crystal; space group; case; theory; result
orthorhombic MoNbPt₄ (110) surface; Pmmm, #47; film 9.1 angstroms in thickness; r²SCAN; workfunction 5.1 eV
monoclinic Br₂TaTe₂ (010) surface; C2/m, #12; film 12.5 angstroms in thickness; GGA-PBEsol; D(E) averaged from about 0.2 eV below to about 0.2 eV above EF 0.380 states/eV per atom
trigonal Ag₂Au₃In₄ (112̄0) surface; P3m1, #156; film 6.7 angstroms in thickness; PET-OMAD-S (machine-learned potential); E_surf 0.7 J/m^2
CdI₂; -; Hg_Cd in a sheet, substituted fraction x = 1/16; r²SCAN; "lattice constant a 4.303 Å; out-of-plane distance between the outermost atoms 3.435 Å; doped-site bond distance d_avg, averaged over the 6 nearest neighbours 3.043 Å; change in the in-plane area per atom 0.119 %"
Ti3MoPt; Cmcm; (001) surface, 6.6 Å film; r²SCAN; workfunction 4.5 eV
tetragonal Al₈Co₃Cu₂Ni₂Pt; I4mm, #107; -; GAM; magnetization M 0.1 μ_B/atom
orthorhombic Al₂Ni₃; Fdd2, #43; -; LDA; D(E) averaged from about 0.4 eV below to about 0.4 eV above EF 0.610 states/eV per atom
tetragonal GeTeU; I4/mmm, #139; Nb_U, x_Nb = 25%; HISS; "cell spin magnetic moment 5.628 Bohr magnetons; highest spin magnetic moment among all atomic sites 1.915 Bohr magnetons"